crystal & space group & system & functional & remark & result \\
\hline
ZnO & - & vacancy-Ag pair ($\mathrm{Vac_{Zn}}$–$\mathrm{Ag_{Zn}}$), net magnetization 0 μB (q = -1), 1 μB (q = -2) & HSE06 + one-dimensional multiphonon theory & such values missed their lab check badly, and real capture can be far faster & direct multiphonon capture cross-section at 300 K (electron capture at charge -1) 3.9e-18 cm²; direct multiphonon capture cross-section at 150 K (electron capture at charge -1) 3.7e-19 cm²; direct multiphonon capture cross-section at 450 K (electron capture at charge -1) 1.6e-17 cm²; direct multiphonon capture coefficient at 300 K (electron capture at charge -1) 9.2e-11 cm³/s; activation energy of the capture cross-section near 300 K (electron capture at charge -1) 0.09 eV \\
CH$_3$CH$_2$I on Cl-precovered Ru(0001) (5.9 Cl/nm²) & - & surface cell area 1.02 nm² & rev-vdW-DF2 & this method missed its lab check on clean surfaces & adsorption energy (negative if bound) -1.14 eV; change in adsorption energy from the clean surface (positive if weaker) 0.29 eV \\
amorphous In-Ga oxide (In:Ga = 1:5) & - & O atom (bonded to 1 In and 2 Ga; 2.88 Å from the defect) at an O vacancy (charge 0; the missing O was bonded to 1 In and 2 Ga; nearest metals Ga at 1.4 Å, In at 1.7 Å, Ga at 2.6 Å, Ga at 3.5 Å and Ga at 3.5 Å) & LAK on r²SCAN geometries & such values missed their lab check; a learned potential made the glass; includes a lasting rearrangement of the glass & quadrupole coupling C_Q of ¹⁷O 4.82 MHz \\
reaction SiHCl$_3$* → SiHCl$_2$* + Cl* on Ru/Si-terminated CsCl-type RuSi(110) with 16.5 Ru per nm² preadsorbed & - & surface cell area 0.97 nm² & harmonic transition-state theory on optB88-vdW//rev-vdW-DF2 & the same calculation in rev-vdW-DF2 missed its lab check on clean surfaces' barriers; the program warned about an electronic state; the saddle is mainly another motion than the bond's breaking; further bonds break past the saddle & log10 of the reaction probability per collision from the gas (300 °C) 0.0 \\
C & Fd-3m & Na on C's site, net spin 2 μB at charge -1 and 1 μB at charge -2 & HISS & the spin is unsure; such values missed their lab check & vertical emission energy if radiative (electron capture at charge -1) 1.37 eV; vertical photoionization energy (electron release from charge -2) 1.70 eV; vertical emission energy if radiative (hole capture at charge -2) 4.32 eV; vertical photoionization energy (hole release from charge -1) 4.65 eV \\
rutile SnO$_2$ & - & Ag-for-Sn substitution, net magnetization 2 μB (q = -1), 1 μB (q = -2) & DD-r²SCAN & - & transition level above valence band (-1/-2) 3.27 eV; transition level below conduction band (-1/-2) 0.72 eV \\
monoclinic ZrO$_2$ & P2$_1$/c & Y-Al pair ($\mathrm{Y_{Zr}}$–$\mathrm{Al_{Zr}}$), charge -1, spin 1/2, about C1 symmetry, nucleus: Zr with 7 O at 2.08 to 2.22 Å, 3.2 Å from the atom with the most spin & r²SCAN on HSE06 geometries & this charge is never the stable one & quadrupole coupling eQVzz/h of ⁹¹Zr -22.3 MHz; net spin on the atom (in its Voronoi cell) -0.005 electrons \\
a-SiO$_2$ with 4.1 F/nm² & - & ligand transfer F* + Ga(CH3)3 → CH3* + GaF(CH3)2, which hands CH3 to a top Si atom (originally bonded to 3 O and 1 F), 1.45 nm² surface cell & r²SCAN+rVV10 & one patch of a glass that a learned potential made; the surface is metastable, as it has a lower form & Bader charge of the reacting Si atom at the transition state 3.31 e; Bader charge of the reacting F atom at the transition state -0.86 e; Bader charge of the reacting Ga atom at the transition state 1.45 e; Bader charge of the reacting C atom at the transition state -0.69 e \\